Simulation summary

Calculations on hexagonal Cd3 Se1 Te2 [No. 186] with DFT-r2SCAN yield an E_form of -0.61 eV/atom.
With DFT-HSE06, we obtain for rhombohedral Ba2 Cu1 Zn1 [No. 160] (4.5 GPa) a lowest optical-branch frequency at the BZ center (negative for an imaginary mode) of 64.35 1/cm.